K₃TcH₈ in I-42m, no. 121
functional: r²SCAN
n-type DOS effective mass: 1.5 m0
effective conduction band density of states (300 K): 4.6e+19 cm⁻³
energy of the next conduction band above the lowest one: 1.09 eV
effective hole mass: 14 m0
valence-band density-of-states effective mass: 20 m0
300 K effective density of valence-band states N_V: 2.3e+21 cm⁻³

CsPbCuF₆ in Imma, no. 74
functional: r²SCAN
n-type DOS effective mass: 6.2 m0
effective conduction band density of states (300 K): 3.9e+20 cm⁻³
energy difference from the first conduction band to the next with the same spin: 0.00 eV
effective hole mass: 2.0 m0
valence-band density-of-states effective mass: 2.7 m0
300 K effective density of valence-band states N_V: 1.1e+20 cm⁻³

C₁₆H₂₀Cl₂CuN₄O₁₀ in P-1, no. 2
functional: r2SCAN+rVV10
n-type DOS effective mass: 11 m0
effective conduction band density of states (300 K): 8.8e+20 cm⁻³
energy difference from the first conduction band to the next with the same spin: 1.70 eV
separation between the spin-up and spin-down conduction band minima: 1.69 eV
effective hole mass: 40 m0
valence-band density-of-states effective mass: 8.2 m0

C₁₀H₁₅N₃OS in P-1, no. 2
functional: r2SCAN+rVV10
n-type DOS effective mass: 5.1 m0
effective conduction band density of states (300 K): 2.9e+20 cm⁻³
energy of the next conduction band above the lowest one: 0.06 eV
effective hole mass: 6.1 m0
valence-band density-of-states effective mass: 6.5 m0
300 K effective density of valence-band states N_V: 4.2e+20 cm⁻³

LaPuO2I2 in P4mm
functional: r2SCAN+rVV10
n-type DOS effective mass: 9.1 m0
effective conduction band density of states (300 K): 6.9e+20 cm⁻³
energy difference from the first conduction band to the next with the same spin: 0.03 eV
effective hole mass: 48 m0
valence-band density-of-states effective mass: 21 m0
300 K effective density of valence-band states N_V: 2.3e+21 cm⁻³

BaAg₂Te₂ in Pnma, no. 62
functional: r2SCAN+rVV10
n-type DOS effective mass: 0.68 m0
effective conduction band density of states (300 K): 1.4e+19 cm⁻³
energy of the next conduction band above the lowest one: 0.00 eV
effective hole mass: 0.50 m0
valence-band density-of-states effective mass: 0.73 m0
300 K effective density of valence-band states N_V: 1.6e+19 cm⁻³

TlCdAsBr₆ in P312, no. 149
functional: r2SCAN+rVV10
n-type DOS effective mass: 3.1 m0
effective conduction band density of states (300 K): 1.3e+20 cm⁻³
energy of the next conduction band above the lowest one: 0.04 eV
effective hole mass: 1.7 m0
valence-band density-of-states effective mass: 1.7 m0
300 K effective density of valence-band states N_V: 5.4e+19 cm⁻³

Li₄Y₃SbS₈ in R-3m, no. 166
functional: r²SCAN
n-type DOS effective mass: 1.0 m0
effective conduction band density of states (300 K): 2.6e+19 cm⁻³
energy of the next conduction band above the lowest one: 0.00 eV
effective hole mass: 0.66 m0
valence-band density-of-states effective mass: 2.1 m0
300 K effective density of valence-band states N_V: 7.5e+19 cm⁻³

C₁₃H₁₂F₃N₅ in P-1, no. 2
functional: r2SCAN+rVV10
n-type DOS effective mass: 5.1 m0
effective conduction band density of states (300 K): 2.9e+20 cm⁻³
energy of the next conduction band above the lowest one: 0.12 eV
effective hole mass: 2.0 m0
valence-band density-of-states effective mass: 4.9 m0
300 K effective density of valence-band states N_V: 2.8e+20 cm⁻³

NaGaH₃BP₂O₁₀ in C2/c, no. 15
functional: r²SCAN
n-type DOS effective mass: 0.52 m0
effective conduction band density of states (300 K): 9.4e+18 cm⁻³
energy of the next conduction band above the lowest one: 2.06 eV
effective hole mass: 9.7 m0
valence-band density-of-states effective mass: 15 m0
300 K effective density of valence-band states N_V: 1.4e+21 cm⁻³

Tl₂MgNpSe₄ in P2/m, no. 10
functional: r2SCAN+rVV10
n-type DOS effective mass: 6.8 m0
effective conduction band density of states (300 K): 4.5e+20 cm⁻³
energy difference from the first conduction band to the next with the same spin: 0.00 eV
effective hole mass: 0.61 m0
valence-band density-of-states effective mass: 0.97 m0
300 K effective density of valence-band states N_V: 2.4e+19 cm⁻³

RbNaMoO₄ in P2₁/m, no. 11
functional: r²SCAN
n-type DOS effective mass: 4.9 m0
effective conduction band density of states (300 K): 2.7e+20 cm⁻³
energy of the next conduction band above the lowest one: 0.00 eV
effective hole mass: 7.4 m0
valence-band density-of-states effective mass: 14 m0
300 K effective density of valence-band states N_V: 1.3e+21 cm⁻³

SrSeO₄ (strontium selenate) in I4₁/amd, no. 141
functional: r²SCAN
n-type DOS effective mass: 0.53 m0
effective conduction band density of states (300 K): 9.8e+18 cm⁻³
energy of the next conduction band above the lowest one: 1.50 eV
effective hole mass: 4.6 m0
valence-band density-of-states effective mass: 7.7 m0
300 K effective density of valence-band states N_V: 5.3e+20 cm⁻³

Rb2ThS3 in C2/m
functional: r2SCAN+rVV10
n-type DOS effective mass: 1.4 m0
effective conduction band density of states (300 K): 4e+19 cm⁻³
energy of the next conduction band above the lowest one: 0.20 eV
effective hole mass: 2.4 m0
valence-band density-of-states effective mass: 2.5 m0
300 K effective density of valence-band states N_V: 1e+20 cm⁻³

C₁₈H₃₀CdN₄O₆S₂ in P-1, no. 2
functional: r2SCAN+rVV10
n-type DOS effective mass: 15 m0
effective conduction band density of states (300 K): 1.4e+21 cm⁻³
energy of the next conduction band above the lowest one: 0.86 eV
effective hole mass: 11 m0
valence-band density-of-states effective mass: 11 m0
300 K effective density of valence-band states N_V: 8.7e+20 cm⁻³

Tl2CuPdF6 in I4/mmm
functional: r²SCAN
n-type DOS effective mass: 1.6 m0
effective conduction band density of states (300 K): 4.9e+19 cm⁻³
energy difference from the first conduction band to the next with the same spin: 0.25 eV
effective hole mass: 1.7 m0
valence-band density-of-states effective mass: 3.3 m0
300 K effective density of valence-band states N_V: 1.5e+20 cm⁻³

KNbBr₆ in F-43m, no. 216
functional: r2SCAN+rVV10
n-type DOS effective mass: 6.1 m0
effective conduction band density of states (300 K): 3.8e+20 cm⁻³
energy of the next conduction band above the lowest one: 0.00 eV
effective hole mass: 1.5 m0
valence-band density-of-states effective mass: 6.5 m0
300 K effective density of valence-band states N_V: 4.2e+20 cm⁻³

C₁₂H₁₈Br₂ in P2₁/c, no. 14
functional: r2SCAN+rVV10
n-type DOS effective mass: 3.3 m0
effective conduction band density of states (300 K): 1.5e+20 cm⁻³
energy of the next conduction band above the lowest one: 0.00 eV
effective hole mass: 3.9 m0
valence-band density-of-states effective mass: 8.0 m0
300 K effective density of valence-band states N_V: 5.7e+20 cm⁻³

BaYZn3GaO7 in P63mc
functional: r²SCAN
n-type DOS effective mass: 0.34 m0
effective conduction band density of states (300 K): 4.9e+18 cm⁻³
energy of the next conduction band above the lowest one: 1.70 eV
effective hole mass: 2.9 m0
valence-band density-of-states effective mass: 9.1 m0
300 K effective density of valence-band states N_V: 6.9e+20 cm⁻³

TlPaTiO₅ in C2/c, no. 15
functional: r²SCAN
n-type DOS effective mass: 15 m0
effective conduction band density of states (300 K): 1.5e+21 cm⁻³
energy of the next conduction band above the lowest one: 0.00 eV
effective hole mass: 2.3 m0
valence-band density-of-states effective mass: 4.3 m0
300 K effective density of valence-band states N_V: 2.2e+20 cm⁻³

CsHgNiF6 in Imma
functional: r2SCAN+U
n-type DOS effective mass: 4.7 m0
effective conduction band density of states (300 K): 2.6e+20 cm⁻³
energy difference from the first conduction band to the next with the same spin: 0.21 eV
effective hole mass: 3.4 m0
valence-band density-of-states effective mass: 6.6 m0
300 K effective density of valence-band states N_V: 4.3e+20 cm⁻³

La₃PuO₄Cl₄ in Pmm2, no. 25
functional: r²SCAN
n-type DOS effective mass: 5.4 m0
effective conduction band density of states (300 K): 3.1e+20 cm⁻³
energy difference from the first conduction band to the next with the same spin: 0.17 eV
separation between the spin-up and spin-down conduction band minima: 1.00 eV
effective hole mass: 33 m0
valence-band density-of-states effective mass: 10 m0

Na₈Bi₂Se in Immm, no. 71
functional: r2SCAN+rVV10
n-type DOS effective mass: 0.080 m0
effective conduction band density of states (300 K): 5.7e+17 cm⁻³
energy of the next conduction band above the lowest one: 1.71 eV
effective hole mass: 0.58 m0
valence-band density-of-states effective mass: 1.2 m0
300 K effective density of valence-band states N_V: 3.3e+19 cm⁻³

CrTiVO₆ in P4₂nm, no. 102
functional: r2SCAN+U
n-type DOS effective mass: 1.3 m0
effective conduction band density of states (300 K): 3.5e+19 cm⁻³
energy difference from the first conduction band to the next with the same spin: 0.00 eV
separation between the spin-up and spin-down conduction band minima: 0.36 eV
effective hole mass: 2.3 m0
valence-band density-of-states effective mass: 2.9 m0